tetragonal ZrO2, K_Zr
functional: HSE06
remark: this charge state isn't settled
K–O nearest-neighbour bond length for charge -1: 2.42 Å
off-center distance of the K dopant, charge state -1: 0.22 Å
K–O nearest-neighbour bond length for charge -3: 2.43 Å
off-center distance of the K dopant, charge state -3: 0.02 Å

SiO2 on the (001) surface of Si0.75Ge0.25 constrained in plane to the silicon lattice, O vacancy (charge 0; 2.7 Å into the amorphous SiO2 from the interface; nearest its centre are Si at 1.2 Å, Si at 1.5 Å and O at 2.1 Å) in a stack
functional: PBEsol on HSE06 geometries
remark: atoms' shifts narrowly missed their lab check; one small model of the interface; the alloy is an ordered stand-in
defect-induced initial-state O 1s binding-energy shift for one atom 2.6 Å from the defect center (lower-valued of 2 site types at that distance): -0.05 eV
defect-induced chemical shift of the oxygen 1s binding energy (initial state, one atom, higher-valued of 2 environments at 2.6 Å from the defect centre): 0.01 eV
defect-induced initial-state O 1s core-level shift for one atom 3.2 Å from the defect center: 0.06 eV
defect-induced initial-state Si 2p core-level shift for one atom 3.4 Å from the defect center: 0.12 eV
defect-induced initial-state Si 2p core-level shift for one atom 3.7 Å from the defect center: 0.05 eV
defect-induced initial-state O 1s core-level shift for one atom 3.7 Å from the defect center: 0.01 eV

loss of OH from P(OH)3 to give P(OH)2 in the gas phase
functional: PBE0-D3(BJ)//ωB97X-D3(BJ)
remark: not checked against measurements
D_0: 4.33 eV

amorphous indium gallium zinc oxide with an atomic ratio of In:Ga:Zn = 1:3:2, O atom (bonded to 2 Ga and 1 Zn; 3.20 Å from the defect) at interstitial H (charge -1; as H on metal; nearest metals Zn at 1.6 Å, Ga at 1.8 Å, Zn at 2.8 Å, Zn at 2.9 Å and Ga at 2.9 Å)
functional: r2SCAN
remark: such values missed their lab check; a learned potential made the glass; usually not the lowest form at this charge
C_Q(¹⁷O): 5.40 MHz
electric field gradient asymmetry parameter: 0.52

ZrO2 in the tetragonal P42/nmc structure with Y replacing 6.25% of the cations, charge-balanced by vacancies on 1.56% of the O sites, clamped to the polar phase's (001) plane at +2% biaxial strain, in its own lowest orientation, one quasi-random Zr30Y2O63 cell
functional: PBEsol
remark: the same calculation in r2SCAN+rVV10 missed its lab check; the tetragonal cell is distorted, and is tetragonal only on average
mean static dielectric constant at fixed strain: 33.7
strain-clamped static relative permittivity normal to the film, fourfold axis perpendicular to the film normal: 32.7
smallest principal component of the clamped static dielectric tensor: 19.5
intermediate principal low-frequency dielectric constant at constant strain, ionic plus electronic: 32.0
ε_max^S (static, largest principal value): 49.7

Si(100)-(2×1), with one OH and one H on each dimer, and every OH on the same side of the row, then modified (OH replaced by F: 2.5 per nm²), recoil ejection of F from the surface, kick along the outward normal to the F atom, which has 1 F-Si bond to the surface and lies 0.60 Å below the highest atom, 1.18 nm² cell at 0 K, one trajectory after a recoil of 6.895 eV
functional: r2SCAN molecular dynamics
displacement of F along the outward surface normal after 6.72 fs: 0.53 Å
displacement of F along the outward surface normal after 14.71 fs: 1.06 Å
displacement of F along the outward surface normal after 23.71 fs: 1.55 Å
displacement of F along the outward surface normal after 34.21 fs: 2.01 Å
displacement of F along the outward surface normal after 47.71 fs: 2.51 Å
displacement of F along the outward surface normal after 62.71 fs: 3.01 Å

bare Ru(0001), C atom (bonded to 3 C and Ru; one of 2 alike) of intact adsorbed tricarbonyl(2,3-dimethylbutadiene)ruthenium, coverage 0.99 per nm²
functional: r2SCAN+rVV10
remark: at best metastable, as a reacted form is lower
shortest C–C bond length: 1.43 Å
length of the longest carbon–carbon bond: 1.50 Å
d_C-Ru: 2.23 Å
height relative to the topmost heavy atom of the surface before adsorption: 4.5 Å

gas-phase reaction CoMe(CO)4 → CoMe(CO)3 + CO
functional: r2SCAN-D4//PBE0-D3(BJ)
remark: this method missed its lab check; a ground state's spin is unsure
bond dissociation enthalpy at 298 K: 155.7 kJ/mol